Relaxed structures from a DFT study of these cases:
- a 2-atom Pd cluster on Pt(111)
- a single Pd adatom on Pt(111)
- a 3-atom Pd cluster on Pt(111)
- a 4-atom Pd cluster on Pt(111)
- a 5-atom Pd cluster on Pt(111)
- a 6-atom Pd cluster on Pt(111)

They can include metastable forms and reference structures, such as a clean host or a free molecule. Learned potentials proposed many of the starting structures, and made any amorphous part.

A slab (Pd4Pt64), relaxed in RPBE with the first 32 atoms held:
68
Lattice="11.2939 0 0 5.6469 9.7808 0 0 0 25.7336" pbc="T T F"
Pt 1.412 0.815 2.034
Pt 4.235 0.815 2.034
Pt 7.059 0.815 2.034
Pt 9.883 0.815 2.034
Pt 2.824 3.26 2.034
Pt 5.647 3.26 2.034
Pt 8.471 3.26 2.034
Pt 11.294 3.26 2.034
Pt 4.235 5.705 2.034
Pt 7.059 5.705 2.034
Pt 9.883 5.705 2.034
Pt 12.706 5.705 2.034
Pt 5.647 8.15 2.034
Pt 8.471 8.15 2.034
Pt 11.294 8.15 2.034
Pt 14.117 8.15 2.034
Pt 2.824 1.631 4.339
Pt 5.647 1.631 4.339
Pt 8.471 1.631 4.339
Pt 11.294 1.631 4.339
Pt 4.235 4.076 4.339
Pt 7.059 4.076 4.339
Pt 9.883 4.076 4.339
Pt 12.706 4.076 4.339
Pt 5.647 6.521 4.339
Pt 8.471 6.521 4.339
Pt 11.294 6.521 4.339
Pt 14.117 6.521 4.339
Pt 7.059 8.966 4.339
Pt 9.883 8.966 4.339
Pt 12.706 8.966 4.339
Pt 15.529 8.966 4.339
Pt 8.477 0 6.619
Pt 1.419 2.438 6.625
Pt 4.238 2.444 6.617
Pt 7.059 2.449 6.608
Pt 9.888 2.444 6.618
Pt 5.653 4.894 6.617
Pt 8.485 4.896 6.636
Pt 11.296 4.897 6.631
Pt 14.109 4.897 6.615
Pt 4.249 7.337 6.625
Pt 7.066 7.336 6.634
Pt 9.883 7.338 6.642
Pt 12.704 7.333 6.63
Pt 5.655 9.779 6.625
Pt 8.476 9.78 6.634
Pt 11.299 9.771 6.636
Pt 7.09 0.851 8.948
Pt 8.456 3.218 8.948
Pt 11.296 3.252 8.944
Pt 9.869 5.598 8.932
Pt 8.46 8.161 8.862
Pt 11.382 8.22 8.93
Pt 14.128 8.152 8.943
Pt 9.892 0.81 8.952
Pt 1.401 0.903 8.958
Pt 4.248 0.92 8.954
Pt 2.84 3.284 8.953
Pt 5.653 3.261 8.956
Pt 6.981 5.647 8.955
Pt 4.227 5.682 8.952
Pt 12.777 5.665 8.972
Pt 5.57 8.118 8.959
Pd 8.423 6.557 11.043
Pd 11.239 6.558 10.998
Pd 7.03 8.987 11.025
Pd 9.831 8.996 11.041

A slab (Pd4Pt64), relaxed in PBEsol with the first 32 atoms held:
68
Lattice="11.0829 0 0 5.5415 9.5981 0 0 0 25.2529" pbc="T T F"
Pt 1.386 0.799 1.996
Pt 4.156 0.799 1.996
Pt 6.927 0.799 1.996
Pt 9.698 0.799 1.996
Pt 2.771 3.199 1.996
Pt 5.542 3.199 1.996
Pt 8.312 3.199 1.996
Pt 11.083 3.199 1.996
Pt 4.156 5.599 1.996
Pt 6.927 5.599 1.996
Pt 9.698 5.599 1.996
Pt 12.469 5.599 1.996
Pt 5.542 7.998 1.996
Pt 8.312 7.998 1.996
Pt 11.083 7.998 1.996
Pt 13.853 7.998 1.996
Pt 2.771 1.6 4.258
Pt 5.542 1.6 4.258
Pt 8.312 1.6 4.258
Pt 11.083 1.6 4.258
Pt 4.156 4 4.258
Pt 6.927 4 4.258
Pt 9.698 4 4.258
Pt 12.469 4 4.258
Pt 5.542 6.399 4.258
Pt 8.312 6.399 4.258
Pt 11.083 6.399 4.258
Pt 13.853 6.399 4.258
Pt 6.927 8.799 4.258
Pt 9.698 8.799 4.258
Pt 12.469 8.799 4.258
Pt 15.239 8.799 4.258
Pt 2.777 0.006 6.507
Pt 8.32 0.002 6.5
Pt 1.391 2.397 6.504
Pt 4.159 2.403 6.496
Pt 6.928 2.402 6.49
Pt 9.703 2.397 6.5
Pt 5.543 4.799 6.496
Pt 8.321 4.799 6.51
Pt 11.09 4.801 6.507
Pt 13.849 4.805 6.495
Pt 4.164 7.2 6.504
Pt 6.927 7.195 6.507
Pt 9.705 7.198 6.511
Pt 12.473 7.196 6.507
Pt 5.549 9.597 6.507
Pt 11.091 9.596 6.51
Pt 9.685 5.496 8.749
Pt 8.309 8.004 8.672
Pt 6.959 0.834 8.784
Pt 9.71 0.797 8.789
Pt 1.38 0.883 8.79
Pt 4.171 0.899 8.786
Pt 2.787 3.222 8.785
Pt 5.549 3.199 8.788
Pt 8.302 3.16 8.783
Pt 11.087 3.193 8.781
Pt 6.852 5.543 8.786
Pt 4.148 5.579 8.784
Pt 12.536 5.564 8.806
Pt 5.47 7.968 8.79
Pt 13.864 8.004 8.78
Pt 11.169 8.068 8.75
Pd 8.274 6.447 10.808
Pd 11.009 6.445 10.768
Pd 6.938 8.796 10.787
Pd 9.637 8.811 10.807

A slab (Pd4Pt64), relaxed in RPBE with the first 32 atoms held:
68
Lattice="11.2939 0 0 5.6469 9.7808 0 0 0 25.7336" pbc="T T F"
Pt 1.412 0.815 2.034
Pt 4.235 0.815 2.034
Pt 7.059 0.815 2.034
Pt 9.883 0.815 2.034
Pt 2.824 3.26 2.034
Pt 5.647 3.26 2.034
Pt 8.471 3.26 2.034
Pt 11.294 3.26 2.034
Pt 4.235 5.705 2.034
Pt 7.059 5.705 2.034
Pt 9.883 5.705 2.034
Pt 12.706 5.705 2.034
Pt 5.647 8.15 2.034
Pt 8.471 8.15 2.034
Pt 11.294 8.15 2.034
Pt 14.117 8.15 2.034
Pt 2.824 1.631 4.339
Pt 5.647 1.631 4.339
Pt 8.471 1.631 4.339
Pt 11.294 1.631 4.339
Pt 4.235 4.076 4.339
Pt 7.059 4.076 4.339
Pt 9.883 4.076 4.339
Pt 12.706 4.076 4.339
Pt 5.647 6.521 4.339
Pt 8.471 6.521 4.339
Pt 11.294 6.521 4.339
Pt 14.117 6.521 4.339
Pt 7.059 8.966 4.339
Pt 9.883 8.966 4.339
Pt 12.706 8.966 4.339
Pt 15.529 8.966 4.339
Pt 0.001 0.003 6.637
Pt 2.822 0.003 6.637
Pt 5.646 0.001 6.615
Pt 8.471 0.001 6.615
Pt 1.411 2.445 6.633
Pt 4.232 2.445 6.637
Pt 7.058 2.44 6.614
Pt 9.885 2.445 6.637
Pt 2.821 4.888 6.637
Pt 5.647 4.891 6.619
Pt 8.47 4.891 6.619
Pt 11.295 4.888 6.637
Pt 7.058 7.335 6.619
Pt 9.887 7.339 6.614
Pt 12.705 7.335 6.615
Pt 15.524 7.339 6.614
Pt 1.411 0.723 8.914
Pt 2.902 3.306 8.914
Pt 5.683 3.268 8.95
Pt 8.432 3.268 8.95
Pt 11.213 3.306 8.914
Pt 4.26 5.734 8.95
Pt 9.855 5.734 8.95
Pt 5.634 8.114 8.95
Pt 8.481 8.114 8.95
Pt 4.312 0.77 8.968
Pt 7.057 0.81 8.952
Pt 9.803 0.77 8.969
Pt 7.057 5.706 8.955
Pt 12.704 5.796 8.968
Pt 11.297 8.153 8.952
Pt 14.112 8.153 8.952
Pd 2.84 1.619 11.019
Pd 11.275 1.62 11.019
Pd 12.704 4.096 11.019
Pd 1.411 2.446 13.078

A slab (Pd4Pt64), relaxed in PBEsol with the first 32 atoms held:
68
Lattice="11.0829 0 0 5.5415 9.5981 0 0 0 25.2529" pbc="T T F"
Pt 1.386 0.799 1.996
Pt 4.156 0.799 1.996
Pt 6.927 0.799 1.996
Pt 9.698 0.799 1.996
Pt 2.771 3.199 1.996
Pt 5.542 3.199 1.996
Pt 8.312 3.199 1.996
Pt 11.083 3.199 1.996
Pt 4.156 5.599 1.996
Pt 6.927 5.599 1.996
Pt 9.698 5.599 1.996
Pt 12.469 5.599 1.996
Pt 5.542 7.998 1.996
Pt 8.312 7.998 1.996
Pt 11.083 7.998 1.996
Pt 13.853 7.998 1.996
Pt 2.771 1.6 4.258
Pt 5.542 1.6 4.258
Pt 8.312 1.6 4.258
Pt 11.083 1.6 4.258
Pt 4.156 4 4.258
Pt 6.927 4 4.258
Pt 9.698 4 4.258
Pt 12.469 4 4.258
Pt 5.542 6.399 4.258
Pt 8.312 6.399 4.258
Pt 11.083 6.399 4.258
Pt 13.853 6.399 4.258
Pt 6.927 8.799 4.258
Pt 9.698 8.799 4.258
Pt 12.469 8.799 4.258
Pt 15.239 8.799 4.258
Pt 2.772 0.002 6.512
Pt 5.541 0.001 6.493
Pt 8.312 0.001 6.494
Pt 11.081 0.002 6.511
Pt 1.385 2.4 6.507
Pt 4.156 2.398 6.512
Pt 6.927 2.396 6.493
Pt 9.698 2.398 6.512
Pt 5.541 4.8 6.498
Pt 8.312 4.8 6.498
Pt 11.085 4.8 6.512
Pt 13.852 4.8 6.512
Pt 6.927 7.199 6.498
Pt 9.701 7.201 6.493
Pt 12.468 7.199 6.494
Pt 15.235 7.201 6.492
Pt 1.385 0.714 8.735
Pt 2.845 3.243 8.735
Pt 11.007 3.243 8.735
Pt 4.226 0.76 8.8
Pt 6.926 0.796 8.777
Pt 9.627 0.76 8.801
Pt 5.574 3.206 8.78
Pt 8.279 3.206 8.78
Pt 4.178 5.625 8.78
Pt 6.926 5.599 8.781
Pt 9.675 5.625 8.78
Pt 12.468 5.68 8.801
Pt 5.53 7.967 8.78
Pt 8.323 7.967 8.78
Pt 11.086 8.001 8.777
Pt 13.85 8.001 8.777
Pd 2.774 1.597 10.789
Pd 11.079 1.597 10.789
Pd 12.468 4.005 10.789
Pd 1.385 2.4 12.786

A slab (Pd5Pt64), relaxed in r2SCAN+rVV10 with the first 32 atoms held:
69
Lattice="11.1036 0 0 5.5518 9.616 0 0 0 25.3" pbc="T T F"
Pt 1.388 0.801 2
Pt 4.164 0.801 2
Pt 6.94 0.801 2
Pt 9.716 0.801 2
Pt 2.776 3.205 2
Pt 5.552 3.205 2
Pt 8.328 3.205 2
Pt 11.104 3.205 2
Pt 4.164 5.609 2
Pt 6.94 5.609 2
Pt 9.716 5.609 2
Pt 12.492 5.609 2
Pt 5.552 8.013 2
Pt 8.328 8.013 2
Pt 11.104 8.013 2
Pt 13.879 8.013 2
Pt 2.776 1.603 4.266
Pt 5.552 1.603 4.266
Pt 8.328 1.603 4.266
Pt 11.104 1.603 4.266
Pt 4.164 4.007 4.266
Pt 6.94 4.007 4.266
Pt 9.716 4.007 4.266
Pt 12.492 4.007 4.266
Pt 5.552 6.411 4.266
Pt 8.328 6.411 4.266
Pt 11.104 6.411 4.266
Pt 13.879 6.411 4.266
Pt 6.94 8.815 4.266
Pt 9.716 8.815 4.266
Pt 12.492 8.815 4.266
Pt 15.267 8.815 4.266
Pt 2.77 0.001 6.521
Pt 4.16 2.41 6.521
Pt 6.936 2.411 6.526
Pt 9.712 2.402 6.51
Pt 12.486 2.407 6.532
Pt 5.545 4.813 6.522
Pt 8.326 4.809 6.52
Pt 11.104 4.813 6.509
Pt 13.88 4.822 6.51
Pt 4.167 7.211 6.525
Pt 6.933 7.216 6.522
Pt 9.707 7.213 6.525
Pt 12.493 7.217 6.517
Pt 11.107 9.614 6.521
Pt 13.877 9.614 6.518
Pt 16.643 9.609 6.51
Pt 4.165 0.797 8.693
Pt 1.281 0.843 8.759
Pt 7.032 0.754 8.815
Pt 9.703 0.809 8.828
Pt 5.646 3.236 8.771
Pt 8.353 3.204 8.828
Pt 11.039 3.238 8.825
Pt 2.683 3.272 8.759
Pt 6.937 5.606 8.816
Pt 9.726 5.582 8.827
Pt 12.475 5.612 8.826
Pt 4.141 5.679 8.828
Pt 8.342 7.911 8.771
Pt 5.477 7.992 8.827
Pt 11.186 7.952 8.814
Pt 13.88 8.009 8.84
Pd 5.559 1.539 10.844
Pd 4.174 3.933 10.804
Pd 7.002 8.838 10.805
Pd 9.768 8.826 10.843
Pd 2.807 1.58 10.857

A slab (Pd5Pt64), relaxed in r2SCAN+rVV10 with the first 32 atoms held:
69
Lattice="11.1036 0 0 5.5518 9.616 0 0 0 25.3" pbc="T T F"
Pt 1.388 0.801 2
Pt 4.164 0.801 2
Pt 6.94 0.801 2
Pt 9.716 0.801 2
Pt 2.776 3.205 2
Pt 5.552 3.205 2
Pt 8.328 3.205 2
Pt 11.104 3.205 2
Pt 4.164 5.609 2
Pt 6.94 5.609 2
Pt 9.716 5.609 2
Pt 12.492 5.609 2
Pt 5.552 8.013 2
Pt 8.328 8.013 2
Pt 11.104 8.013 2
Pt 13.879 8.013 2
Pt 2.776 1.603 4.266
Pt 5.552 1.603 4.266
Pt 8.328 1.603 4.266
Pt 11.104 1.603 4.266
Pt 4.164 4.007 4.266
Pt 6.94 4.007 4.266
Pt 9.716 4.007 4.266
Pt 12.492 4.007 4.266
Pt 5.552 6.411 4.266
Pt 8.328 6.411 4.266
Pt 11.104 6.411 4.266
Pt 13.879 6.411 4.266
Pt 6.94 8.815 4.266
Pt 9.716 8.815 4.266
Pt 12.492 8.815 4.266
Pt 15.267 8.815 4.266
Pt 2.772 -0.001 6.518
Pt 5.548 0.003 6.521
Pt 8.326 0.012 6.512
Pt 11.102 0.003 6.523
Pt 1.382 2.394 6.532
Pt 4.162 2.395 6.531
Pt 6.937 2.406 6.516
Pt 9.712 2.405 6.518
Pt 2.772 4.784 6.489
Pt 5.565 4.788 6.502
Pt 8.323 4.809 6.516
Pt 11.082 4.787 6.503
Pt 4.169 7.222 6.511
Pt 6.938 7.217 6.526
Pt 9.712 7.214 6.525
Pt 12.483 7.22 6.509
Pt 4.197 5.635 8.655
Pt 12.457 5.637 8.657
Pt 1.387 0.785 8.83
Pt 4.169 0.787 8.826
Pt 6.939 0.821 8.818
Pt 9.721 0.819 8.825
Pt 2.773 3.114 8.79
Pt 5.618 3.169 8.836
Pt 8.328 3.208 8.813
Pt 11.035 3.164 8.838
Pt 6.962 5.62 8.822
Pt 9.693 5.619 8.822
Pt 8.33 8.015 8.824
Pt 11.053 8.06 8.849
Pt 13.884 8.122 8.787
Pt 5.607 8.062 8.857
Pd 4.174 4.165 10.801
Pd 12.468 4.167 10.8
Pd 4.171 7.016 10.842
Pd 12.486 7.027 10.84
Pd 13.872 5.574 12.487

A slab (Pd5Pt64), relaxed in RPBE with the first 32 atoms held:
69
Lattice="11.2939 0 0 5.6469 9.7808 0 0 0 25.7336" pbc="T T F"
Pt 1.412 0.815 2.034
Pt 4.235 0.815 2.034
Pt 7.059 0.815 2.034
Pt 9.883 0.815 2.034
Pt 2.824 3.26 2.034
Pt 5.647 3.26 2.034
Pt 8.471 3.26 2.034
Pt 11.294 3.26 2.034
Pt 4.235 5.705 2.034
Pt 7.059 5.705 2.034
Pt 9.883 5.705 2.034
Pt 12.706 5.705 2.034
Pt 5.647 8.15 2.034
Pt 8.471 8.15 2.034
Pt 11.294 8.15 2.034
Pt 14.117 8.15 2.034
Pt 2.824 1.631 4.339
Pt 5.647 1.631 4.339
Pt 8.471 1.631 4.339
Pt 11.294 1.631 4.339
Pt 4.235 4.076 4.339
Pt 7.059 4.076 4.339
Pt 9.883 4.076 4.339
Pt 12.706 4.076 4.339
Pt 5.647 6.521 4.339
Pt 8.471 6.521 4.339
Pt 11.294 6.521 4.339
Pt 14.117 6.521 4.339
Pt 7.059 8.966 4.339
Pt 9.883 8.966 4.339
Pt 12.706 8.966 4.339
Pt 15.529 8.966 4.339
Pt 2.821 0.002 6.636
Pt 5.647 0 6.633
Pt 8.464 -0.001 6.62
Pt 1.413 2.445 6.644
Pt 4.232 2.447 6.636
Pt 9.879 2.442 6.609
Pt 7.05 2.452 6.634
Pt 5.64 4.89 6.63
Pt 8.469 4.891 6.62
Pt 11.295 4.894 6.609
Pt 14.119 4.898 6.619
Pt 4.241 7.332 6.629
Pt 7.056 7.342 6.63
Pt 9.872 7.34 6.634
Pt 12.703 7.341 6.62
Pt 16.935 9.775 6.618
Pt 4.245 0.809 8.856
Pt 1.308 0.857 8.92
Pt 2.735 3.329 8.921
Pt 5.745 3.295 8.93
Pt 7.064 5.702 8.945
Pt 8.489 8.048 8.93
Pt 7.153 0.773 8.961
Pt 9.871 0.823 8.957
Pt 8.503 3.26 8.959
Pt 11.235 3.294 8.956
Pt 9.899 5.677 8.959
Pt 12.693 5.711 8.956
Pt 4.218 5.775 8.972
Pt 5.577 8.13 8.97
Pt 11.378 8.09 8.961
Pt 14.122 8.148 8.967
Pd 4.25 4.021 11.018
Pd 7.11 8.979 11.017
Pd 2.863 1.607 11.064
Pd 5.674 1.573 11.052
Pd 9.944 8.97 11.053

A slab (Pd5Pt64), relaxed in PBEsol with the first 32 atoms held:
69
Lattice="11.0829 0 0 5.5415 9.5981 0 0 0 25.2529" pbc="T T F"
Pt 1.386 0.799 1.996
Pt 4.156 0.799 1.996
Pt 6.927 0.799 1.996
Pt 9.698 0.799 1.996
Pt 2.771 3.199 1.996
Pt 5.542 3.199 1.996
Pt 8.312 3.199 1.996
Pt 11.083 3.199 1.996
Pt 4.156 5.599 1.996
Pt 6.927 5.599 1.996
Pt 9.698 5.599 1.996
Pt 12.469 5.599 1.996
Pt 5.542 7.998 1.996
Pt 8.312 7.998 1.996
Pt 11.083 7.998 1.996
Pt 13.853 7.998 1.996
Pt 2.771 1.6 4.258
Pt 5.542 1.6 4.258
Pt 8.312 1.6 4.258
Pt 11.083 1.6 4.258
Pt 4.156 4 4.258
Pt 6.927 4 4.258
Pt 9.698 4 4.258
Pt 12.469 4 4.258
Pt 5.542 6.399 4.258
Pt 8.312 6.399 4.258
Pt 11.083 6.399 4.258
Pt 13.853 6.399 4.258
Pt 6.927 8.799 4.258
Pt 9.698 8.799 4.258
Pt 12.469 8.799 4.258
Pt 15.239 8.799 4.258
Pt 4.154 2.407 6.506
Pt 6.924 2.403 6.509
Pt 9.694 2.397 6.491
Pt 12.464 2.402 6.512
Pt 5.536 4.803 6.509
Pt 8.311 4.8 6.502
Pt 11.083 4.803 6.491
Pt 13.856 4.812 6.497
Pt 4.162 7.195 6.511
Pt 6.921 7.201 6.508
Pt 9.693 7.2 6.509
Pt 12.469 7.202 6.5
Pt 8.305 9.597 6.505
Pt 11.088 9.595 6.507
Pt 13.851 9.596 6.5
Pt 16.614 9.589 6.497
Pt 1.287 0.846 8.739
Pt 4.16 0.797 8.67
Pt 2.682 3.262 8.74
Pt 8.334 7.901 8.75
Pt 7.013 0.76 8.797
Pt 9.687 0.806 8.79
Pt 5.637 3.229 8.751
Pt 8.342 3.199 8.791
Pt 11.027 3.232 8.787
Pt 6.932 5.596 8.785
Pt 9.713 5.574 8.791
Pt 12.458 5.605 8.789
Pt 4.142 5.659 8.811
Pt 11.161 7.944 8.797
Pt 5.483 7.98 8.81
Pt 13.86 7.995 8.795
Pd 5.532 1.542 10.82
Pd 2.809 1.577 10.833
Pd 4.166 3.903 10.782
Pd 7.013 8.838 10.781
Pd 9.741 8.833 10.82

A slab (Pd5Pt64), relaxed in RPBE with the first 32 atoms held:
69
Lattice="11.2939 0 0 5.6469 9.7808 0 0 0 25.7336" pbc="T T F"
Pt 1.412 0.815 2.034
Pt 4.235 0.815 2.034
Pt 7.059 0.815 2.034
Pt 9.883 0.815 2.034
Pt 2.824 3.26 2.034
Pt 5.647 3.26 2.034
Pt 8.471 3.26 2.034
Pt 11.294 3.26 2.034
Pt 4.235 5.705 2.034
Pt 7.059 5.705 2.034
Pt 9.883 5.705 2.034
Pt 12.706 5.705 2.034
Pt 5.647 8.15 2.034
Pt 8.471 8.15 2.034
Pt 11.294 8.15 2.034
Pt 14.117 8.15 2.034
Pt 2.824 1.631 4.339
Pt 5.647 1.631 4.339
Pt 8.471 1.631 4.339
Pt 11.294 1.631 4.339
Pt 4.235 4.076 4.339
Pt 7.059 4.076 4.339
Pt 9.883 4.076 4.339
Pt 12.706 4.076 4.339
Pt 5.647 6.521 4.339
Pt 8.471 6.521 4.339
Pt 11.294 6.521 4.339
Pt 14.117 6.521 4.339
Pt 7.059 8.966 4.339
Pt 9.883 8.966 4.339
Pt 12.706 8.966 4.339
Pt 15.529 8.966 4.339
Pt 0.003 0.002 6.628
Pt 2.825 0.001 6.624
Pt 5.646 0.002 6.628
Pt 8.472 0.009 6.623
Pt 1.415 2.443 6.644
Pt 4.234 2.443 6.644
Pt 7.056 2.449 6.624
Pt 9.887 2.449 6.624
Pt 2.825 4.874 6.609
Pt 5.66 4.875 6.614
Pt 8.472 4.894 6.617
Pt 11.285 4.875 6.614
Pt 4.241 7.345 6.628
Pt 7.058 7.342 6.633
Pt 9.885 7.342 6.632
Pt 12.703 7.346 6.628
Pt 4.274 5.732 8.821
Pt 12.67 5.732 8.822
Pt 1.41 0.796 8.964
Pt 4.239 0.795 8.963
Pt 7.056 0.84 8.957
Pt 9.888 0.841 8.957
Pt 2.825 3.167 8.955
Pt 5.708 3.225 8.991
Pt 11.237 3.225 8.991
Pt 8.472 3.264 8.95
Pt 7.086 5.713 8.955
Pt 9.858 5.713 8.955
Pt 5.698 8.198 9.004
Pt 8.471 8.15 8.965
Pt 11.245 8.198 9.004
Pt 14.119 8.263 8.953
Pd 4.244 4.244 11.021
Pd 12.701 4.243 11.02
Pd 4.237 7.143 11.057
Pd 12.709 7.145 11.057
Pd 14.119 5.677 12.787

A slab (Pd5Pt64), relaxed in PBEsol with the first 32 atoms held:
69
Lattice="11.0829 0 0 5.5415 9.5981 0 0 0 25.2529" pbc="T T F"
Pt 1.386 0.799 1.996
Pt 4.156 0.799 1.996
Pt 6.927 0.799 1.996
Pt 9.698 0.799 1.996
Pt 2.771 3.199 1.996
Pt 5.542 3.199 1.996
Pt 8.312 3.199 1.996
Pt 11.083 3.199 1.996
Pt 4.156 5.599 1.996
Pt 6.927 5.599 1.996
Pt 9.698 5.599 1.996
Pt 12.469 5.599 1.996
Pt 5.542 7.998 1.996
Pt 8.312 7.998 1.996
Pt 11.083 7.998 1.996
Pt 13.853 7.998 1.996
Pt 2.771 1.6 4.258
Pt 5.542 1.6 4.258
Pt 8.312 1.6 4.258
Pt 11.083 1.6 4.258
Pt 4.156 4 4.258
Pt 6.927 4 4.258
Pt 9.698 4 4.258
Pt 12.469 4 4.258
Pt 5.542 6.399 4.258
Pt 8.312 6.399 4.258
Pt 11.083 6.399 4.258
Pt 13.853 6.399 4.258
Pt 6.927 8.799 4.258
Pt 9.698 8.799 4.258
Pt 12.469 8.799 4.258
Pt 15.239 8.799 4.258
Pt 0.004 0.002 6.509
Pt 2.772 -0.001 6.504
Pt 5.54 0.002 6.51
Pt 8.313 0.015 6.499
Pt 1.385 2.394 6.519
Pt 4.159 2.394 6.519
Pt 6.926 2.403 6.505
Pt 9.701 2.404 6.504
Pt 2.772 4.78 6.478
Pt 5.559 4.782 6.489
Pt 8.314 4.805 6.501
Pt 11.068 4.782 6.489
Pt 6.926 7.204 6.514
Pt 9.7 7.204 6.514
Pt 12.464 7.214 6.5
Pt 15.245 7.213 6.5
Pt 4.187 5.62 8.638
Pt 12.44 5.62 8.639
Pt 1.384 0.781 8.796
Pt 4.16 0.781 8.796
Pt 6.923 0.824 8.789
Pt 9.703 0.825 8.788
Pt 2.773 3.108 8.778
Pt 5.594 3.167 8.825
Pt 8.313 3.204 8.78
Pt 11.033 3.168 8.825
Pt 6.947 5.605 8.794
Pt 9.68 5.605 8.794
Pt 5.587 8.041 8.837
Pt 8.313 7.996 8.795
Pt 11.039 8.041 8.838
Pt 13.855 8.105 8.774
Pd 4.152 4.179 10.79
Pd 12.477 4.177 10.79
Pd 4.146 6.997 10.818
Pd 12.484 6.998 10.818
Pd 13.856 5.575 12.489

A slab (Pd6Pt64, net moment 5.8 μB), relaxed in r2SCAN+rVV10 with the first 32 atoms held:
70
Lattice="11.1036 0 0 5.5518 9.616 0 0 0 25.3" pbc="T T F"
Pt 1.388 0.801 2
Pt 4.164 0.801 2
Pt 6.94 0.801 2
Pt 9.716 0.801 2
Pt 2.776 3.205 2
Pt 5.552 3.205 2
Pt 8.328 3.205 2
Pt 11.104 3.205 2
Pt 4.164 5.609 2
Pt 6.94 5.609 2
Pt 9.716 5.609 2
Pt 12.492 5.609 2
Pt 5.552 8.013 2
Pt 8.328 8.013 2
Pt 11.104 8.013 2
Pt 13.879 8.013 2
Pt 2.776 1.603 4.266
Pt 5.552 1.603 4.266
Pt 8.328 1.603 4.266
Pt 11.104 1.603 4.266
Pt 4.164 4.007 4.266
Pt 6.94 4.007 4.266
Pt 9.716 4.007 4.266
Pt 12.492 4.007 4.266
Pt 5.552 6.411 4.266
Pt 8.328 6.411 4.266
Pt 11.104 6.411 4.266
Pt 13.879 6.411 4.266
Pt 6.94 8.815 4.266
Pt 9.716 8.815 4.266
Pt 12.492 8.815 4.266
Pt 15.267 8.815 4.266
Pt 2.773 0.003 6.518
Pt 5.554 0.002 6.53
Pt 4.155 2.413 6.512
Pt 6.933 2.404 6.514
Pt 9.715 2.404 6.511
Pt 12.494 2.413 6.511
Pt 5.534 4.804 6.513
Pt 8.322 4.801 6.53
Pt 11.112 4.806 6.511
Pt 13.876 4.806 6.539
Pt 6.929 7.206 6.516
Pt 9.716 7.209 6.518
Pt 12.494 7.201 6.512
Pt 15.254 7.199 6.512
Pt 13.875 9.611 6.514
Pt 16.646 9.615 6.53
Pt 8.318 8.009 8.692
Pt 6.985 0.828 8.842
Pt 9.664 0.828 8.839
Pt 1.294 0.859 8.758
Pt 4.249 0.858 8.76
Pt 8.324 3.149 8.839
Pt 5.557 3.195 8.831
Pt 11.089 3.198 8.826
Pt 2.771 3.256 8.834
Pt 6.921 5.498 8.762
Pt 9.718 5.5 8.759
Pt 4.109 5.579 8.838
Pt 12.532 5.581 8.834
Pt 13.872 8.024 8.832
Pt 5.445 8.054 8.761
Pt 11.195 8.06 8.76
Pd 2.77 1.523 10.816
Pd 5.609 6.444 10.819
Pd 11.031 6.446 10.817
Pd 8.32 6.426 10.869
Pd 6.949 8.801 10.869
Pd 9.687 8.799 10.87

A slab (Pd6Pt64), relaxed in r2SCAN+rVV10 with the first 32 atoms held:
70
Lattice="11.1036 0 0 5.5518 9.616 0 0 0 25.3" pbc="T T F"
Pt 1.388 0.801 2
Pt 4.164 0.801 2
Pt 6.94 0.801 2
Pt 9.716 0.801 2
Pt 2.776 3.205 2
Pt 5.552 3.205 2
Pt 8.328 3.205 2
Pt 11.104 3.205 2
Pt 4.164 5.609 2
Pt 6.94 5.609 2
Pt 9.716 5.609 2
Pt 12.492 5.609 2
Pt 5.552 8.013 2
Pt 8.328 8.013 2
Pt 11.104 8.013 2
Pt 13.879 8.013 2
Pt 2.776 1.603 4.266
Pt 5.552 1.603 4.266
Pt 8.328 1.603 4.266
Pt 11.104 1.603 4.266
Pt 4.164 4.007 4.266
Pt 6.94 4.007 4.266
Pt 9.716 4.007 4.266
Pt 12.492 4.007 4.266
Pt 5.552 6.411 4.266
Pt 8.328 6.411 4.266
Pt 11.104 6.411 4.266
Pt 13.879 6.411 4.266
Pt 6.94 8.815 4.266
Pt 9.716 8.815 4.266
Pt 12.492 8.815 4.266
Pt 15.267 8.815 4.266
Pt 5.543 0.004 6.532
Pt 8.32 0.002 6.517
Pt 1.403 2.397 6.506
Pt 4.169 2.396 6.511
Pt 6.937 2.398 6.519
Pt 9.711 2.396 6.515
Pt 2.787 4.804 6.522
Pt 5.555 4.808 6.522
Pt 8.323 4.808 6.511
Pt 11.112 4.815 6.518
Pt 6.939 7.213 6.524
Pt 9.719 7.232 6.511
Pt 12.493 7.226 6.51
Pt 15.266 7.217 6.511
Pt 5.554 9.613 6.526
Pt 8.331 9.613 6.542
Pt 11.094 3.194 8.683
Pt 9.696 5.615 8.685
Pt 1.33 0.725 8.777
Pt 9.617 0.742 8.817
Pt 6.932 0.798 8.849
Pt 5.541 3.192 8.83
Pt 8.231 3.157 8.814
Pt 2.857 3.261 8.765
Pt 4.19 5.65 8.832
Pt 6.861 5.569 8.816
Pt 12.59 5.696 8.773
Pt 5.537 7.981 8.832
Pt 13.89 8.029 8.836
Pt 8.328 8.068 8.822
Pt 11.126 8.091 8.83
Pt 4.228 0.802 8.851
Pd 2.656 1.647 10.81
Pd 8.325 6.351 10.836
Pd 11.041 6.372 10.833
Pd 10.98 1.674 10.859
Pd 9.627 3.985 10.879
Pd 12.401 4.014 10.853
